DFT results

Calculations on Sn for Si in plane 5 (site 1, with 4 Si as neighbours) at a contact of amorphous Mo0.33Si0.67 on Si, sample 2 with r2SCAN yield an extra volume due to the impurity atom of 7.29 Å3, a residual energy after dopant removal of 0.00045 eV and an absolute residual volume change after dopant removal of 0.015 Å3.

Calculations on a Σ3(112) grain boundary in Mo with its roomy atom taken out, in a 2-fold cell with r²SCAN (VASP, on a learned potential's structure, coarse mesh) yield a per-defect segregation energy of -0.429 eV and a grain boundary energy of 2.48 J/m^2.

With PET-MAD (a learned potential), we obtain for O on the Pd(111)-supported Ir monolayer with an interlayer of V (slab strained by +2.5%) an E<sub>ad</sub> of O at 1/4 ML coverage of -2.20 eV, an E<sub>ads</sub>(O) from 1/4 to 1/2 ML of -1.96 eV, a differential O chemisorption energy (1/2 → 1 ML) of -0.91 eV and a ν<sub>⊥</sub>(O) at 1/4 ML of 455 cm⁻¹.

With HSE06, we obtain for Sb migration along the Si⁰–Si²⁺–O path at the Si(110)/SiO<sub>2</sub> interface (model A, entry 66, Si–Si distance 2.34 Å, Si–O–Si angle 151°) a defect formation energy relative to the atom in c-Si of 4.08 eV, a site energy difference (final site minus initial site) of 1.04 eV and an E<sub>m</sub> of 1.07 eV.

Calculations on As substituting for Si in plane 5 (site 1, 4 Si neighbors) at the a-Ti<sub>0.50</sub>Si<sub>0.50</sub>/Si interface, sample 23 with a tunnelling model on r²SCAN (VASP, relaxed) yield a log10 of the specific contact resistivity in Ω·cm² of -9.56.

With r²SCAN (VASP), we obtain for oxygen on a monolayer of Co on Fe(110) at +4% strain an E<sub>ad</sub> of O at 1/4 ML coverage of -2.87 eV, an E<sub>ads</sub>(O) from 1/4 to 1/2 ML of -2.06 eV, a differential O chemisorption energy (1/2 → 1 ML) of -1.30 eV, a change in work function at a coverage of 1/4 monolayer of 0.59 eV and a ν<sub>⊥</sub>(O) at 1/4 ML of 434 cm⁻¹.

Calculations on interstitial In in the amorphous film of an a-Ti<sub>0.50</sub>Si<sub>0.50</sub>/Si contact (site 1, 3 Ti and 7 Si neighbors, sample 7) with a tunnelling model on r²SCAN (VASP, relaxed, spin orbit: False) yield a log10 of the specific contact resistivity in Ω·cm² of -8.95.

With HSE06 (our DFT code), we obtain for the O/Cu(111) adsorption system an E<sub>ad</sub> of O at 1/4 ML coverage of -1.17 eV, an E<sub>ads</sub>(O) from 1/4 to 1/2 ML of 0.63 eV, a differential O chemisorption energy (1/2 → 1 ML) of 1.57 eV and a change in work function at a coverage of 1/4 monolayer of 1.3 eV.